Calculated properties

When an In atom (bonded to 5 O; to 6 O without the defect; 2.53 Å from the defect) at an O vacancy holding two H (charge 0; as two H on metals; the missing O was bonded to 2 In and 2 Ga; nearest metals Ga at 1.8 Å, In at 2.1 Å, Ga at 2.4 Å, In at 2.5 Å and In at 3.6 Å) in amorphous InGaZnO4 (cooled at 270 K/ps) is calculated with LAK on r²SCAN geometries (remark: such values missed their lab check, which had only other elements; a learned potential made the glass), the quadrupole coupling C_Q of ¹¹⁵In is -165 MHz.
When an In atom (bonded to 5 O; to 6 O without the defect; 2.30 Å from the defect) at an O vacancy (charge +2; the missing O was bonded to 4 In; nearest metals In at 2.3 Å, In at 2.3 Å, In at 2.6 Å, In at 2.6 Å and In at 3.3 Å) in amorphous indium gallium zinc oxide with an atomic ratio of In:Ga:Zn = 4:2:3 is calculated with LAK on r²SCAN geometries (remark: such values missed their lab check, which had only other elements; a learned potential made the glass), the quadrupole coupling C_Q of ¹¹⁵In is -205 MHz.
When an In atom (bonded to 6 O; 3.95 Å from the defect) at an O vacancy (charge 0; the missing O was bonded to 2 Ga and 1 Zn; nearest metals Zn at 1.5 Å, Ga at 1.6 Å, Ga at 2.3 Å, Ga at 2.5 Å and Ga at 3.4 Å) in amorphous indium gallium zinc oxide with an atomic ratio of In:Ga:Zn = 2:1:1 is calculated with HSE06 on r²SCAN geometries (remark: such values missed their lab check, which had only other elements; a learned potential made the glass), the quadrupole coupling C_Q of ¹¹⁵In is 316 MHz.
We ran LAK on r²SCAN geometries on an In atom (bonded to 6 O; 3.62 Å from the defect) at an O vacancy holding one H (charge +1; as H on metal; the missing O was bonded to 3 In and 1 Ga; nearest metals Ga at 1.8 Å, In at 2.3 Å, In at 2.4 Å, In at 2.8 Å and In at 3.7 Å) in amorphous In-Ga oxide (In:Ga = 3:1) (remark: such values missed their lab check, which had only other elements; a learned potential made the glass) and found that its quadrupole coupling C_Q of ¹¹⁵In is 292 MHz.